Calculations on the orthorhombic PtNiGe2 (100) surface [Pmn21, no. 31] (t_film = 7.2 Å) with DFT-r2SCAN yield a mean NN distance of 2.383 Å, a film thickness measured between the outermost atomic centers of 5.667 Å and a minimum atomic pair distance r_min of 2.303 Å. Calculations on the (10-10) surface plane of trigonal diniobium carbide (Nb2C) [P-3m1, no. 164] (t_film = 10.8 Å) with DFT-PBEsol yield a mean NN distance of 2.145 Å, a film thickness measured between the outermost atomic centers of 9.383 Å and a minimum atomic pair distance r_min of 2.089 Å. With DFT-PBE, we obtain for the (110) surface of Li3PS2Se2 [Fmm2] (14.4 Å film) a mean NN distance of 2.254 Å, a film thickness measured between the outermost atomic centers of 13.95 Å and a minimum atomic pair distance r_min of 2.000 Å. With DFT-PBEsol, we obtain for a (110) film of CdS (about 10 Å thick, with Te for the outermost S) a mean NN distance of 2.535 Å, a separation of the outermost nuclei along the surface normal of 9.414 Å and a substituent–host nearest-neighbor distance in the film of 2.712 Å. With DFT-PBEsol, we obtain for the PbSb2O6-type calcium metaantimonate (11-20) surface [P-31m, no. 162] (t_film = 10.5 Å) a mean NN distance of 2.003 Å, a film thickness measured between the outermost atomic centers of 9.882 Å and a minimum atomic pair distance r_min of 1.868 Å. Calculations on the anti-CdI2-type tantalum hemicarbide (10-10) surface (t_film = 8.0 Å) with DFT-r2SCAN yield a mean NN distance of 2.145 Å, a film thickness measured between the outermost atomic centers of 6.752 Å and a minimum atomic pair distance r_min of 2.097 Å. Calculations on the orthorhombic LaSO (110) surface [Cmce, no. 64] (t_film = 13.4 Å) with DFT-r2SCAN yield a mean NN distance of 2.234 Å, a film thickness measured between the outermost atomic centers of 12.69 Å and a minimum atomic pair distance r_min of 2.097 Å. Calculations on a sheet of WReS3Te [P21/m] (2 layers) with r²SCAN+rVV10 yield a mean NN distance of 2.434 Å, a separation of the outermost nuclei along the surface normal of 9.920 Å and a mean interlayer spacing ⟨d⟩ of 6.308 Å. With DFT-PBEsol, we obtain for the triclinic ruthenium tetraphosphide (001) surface (t_film = 18.6 Å) a mean NN distance of 2.212 Å, a film thickness measured between the outermost atomic centers of 17.69 Å and a minimum atomic pair distance r_min of 2.162 Å. With DFT-PBE, we obtain for the trigonal tellurium (0001) surface (t_film = 8.0 Å) a mean NN distance of 2.761 Å, a film thickness measured between the outermost atomic centers of 5.155 Å and a minimum atomic pair distance r_min of 2.761 Å. With rev-vdW-DF2, we obtain for a free-standing 2D crystal of rhombohedral GeSb2Se2Te2 [R3m, no. 160] (2L) a mean NN distance of 2.872 Å, a separation of the outermost nuclei along the surface normal of 24.11 Å and a mean interlayer spacing ⟨d⟩ of 13.41 Å. With DFT-PBE, we obtain for the monoclinic W2Mo (100) surface [C2/m, no. 12] (t_film = 4.8 Å) a mean NN distance of 2.686 Å, a film thickness measured between the outermost atomic centers of 2.962 Å and a minimum atomic pair distance r_min of 2.685 Å.